Li₂PbNP (space group P4/mmm, No. 123) (keeping the Li₂PbNAs lattice) was studied in DFT (PBE), where its DOS within ~0.2 eV of EF equals 0.584 states/eV per atom, its modulus of rigidity (Hill average) equals 29.63 GPa, its Hill-averaged Young's modulus equals 74.32 GPa, its second-order elastic constant C11 equals 97.26 GPa, its second-order elastic constant C12 equals 26.35 GPa and its second-order elastic constant C13 equals 22.87 GPa.
Within WC, Ti₂SiGe (space group P2/m, No. 10) is found to have a DOS within ~0.2 eV of EF of 0.558 states/eV per atom.
Within DFT (PBE), β1-Cu3Al (space group Fm-3m) is found to have a DOS within ~0.2 eV of EF of 0.276 states/eV per atom and a mean Fermi velocity ⟨vF⟩ of 11.65 10⁵ m/s.
Within DFT (PBE), Ag₃Ga₃Sn₂ (space group Pmm2, No. 25) (remark: doubtful) is found to have a DOS within ~0.2 eV of EF of 0.395 states/eV per atom.
Within DFT (LDA), Fe2Co2Au3 (space group I4mm) (on the lattice of Fe2Co2Ni3) is found to have a DOS within ~0.2 eV of EF of 1.051 states/eV per atom, a near-EF spin polarization of -14.59 % and a maximum local spin moment of 2.193 μB.
BaCd₂S₃ (space group Cmmm, No. 65) was studied in DFT (PBE), where its DOS within ~0.2 eV of EF equals 0.084 states/eV per atom.
Within DFT (LDA), AlS (space group I4/mcm) (at 2 GPa) (remark: doubtful) is found to have a DOS within ~0.2 eV of EF of 0.079 states/eV per atom.
Ni₂PdSn (space group F4̄3m, No. 216) was studied in DFT (PBE), where its DOS within ~0.2 eV of EF equals 0.680 states/eV per atom and its mean Fermi velocity ⟨vF⟩ equals 5.026 10⁵ m/s.
Within rSCAN, CsCl-type cobalt monosilicide is found to have a DOS within ~0.2 eV of EF of 0.359 states/eV per atom, a mean Fermi velocity ⟨vF⟩ of 3.847 10⁵ m/s, a near-EF spin polarization of -45.06 %, a maximum local spin moment of 0.937 μB and an energy difference ΔE with respect to the P213 phase of 171.0 meV/atom.
AlCu (space group Pm3̄m, No. 221) was studied in DFT (PBEsol), where its DOS within ~0.2 eV of EF equals 0.322 states/eV per atom and its energy difference ΔE with respect to the C2/m phase equals 73.33 meV/atom.
Sr₂ZrRuO₆ (space group I4/m, No. 87) was studied in optB88-vdW, where its DOS within ~0.2 eV of EF equals 0.270 states/eV per atom, its near-EF spin polarization equals -94.84 % and its maximum local spin moment equals 1.397 μB.
Within DFT (LDA), GaAlNP (space group Pmm2) (remark: doubtful) is found to have a DOS within ~0.2 eV of EF of 0.040 states/eV per atom.
VPtNi (space group Imm2, No. 44) (+2% [100] uniaxial strain, lateral dimensions fixed) was studied in DFT (LDA), where its DOS within ~0.2 eV of EF equals 0.847 states/eV per atom and its mean Fermi velocity ⟨vF⟩ equals 3.370 10⁵ m/s.
Fe3Ni3AlSb (space group Amm2) (+0.75% biaxial strain in the (001) plane) was studied in DFT (PBE), where its DOS within ~0.2 eV of EF equals 0.799 states/eV per atom, its near-EF spin polarization equals -32.27 % and its maximum local spin moment equals 2.047 μB.
AuSn₈Sb (space group C222, No. 21) was studied in DFT (LDA), where its DOS within ~0.2 eV of EF equals 0.477 states/eV per atom.
VMoS4 (space group P-6m2) was studied in PBE+D3(BJ), where its DOS within ~0.2 eV of EF equals 0.294 states/eV per atom, its near-EF spin polarization equals -38.50 % and its maximum local spin moment equals 0.694 μB.